the O-site Cl dopant in a-InGaZnO4 (3 K/ps quench) (charge +1, as a chloride ion, with Cl bonded to In at 2.54 Å, Zn at 2.55 Å, In at 2.56 Å, In at 2.72 Å) was studied in r2SCAN (remark: a learned potential made the glass), where its highest harmonic wavenumber of the defect with the host atoms frozen equals 287 1/cm and its q_Bader of that Cl equals -0.63 e.